With PBEsol, we obtain for PbHg₃S₄ (Pm3̄m, No. 221) a formation energy of -0.16 eV/atom.
Calculations on CuSn4 (Ccce) with PBEsol yield a formation energy of -0.03 eV/atom.
Calculations on CdPb2Hg3S3Se3 (P31m) with PET-OMat-S (machine-learned potential) yield a formation energy of -0.31 eV/atom.
Experiment gives SiC (P63mc) a formation enthalpy of -66.6 kJ/mol (4H). Calculations on 4H-SiC with LDA (remark: doubtful: it includes the strain energy of another functional's geometry) yield a formation energy of -0.25 eV/atom.